Simulation summary

Task: estimate the PBE+D3(BJ) result for a (11-20)-oriented lithium arsenide surface (P6/mmm, hexagonal) (4.5-Å-thick slab).
Answer: surface formation energy 0.6 J/m^2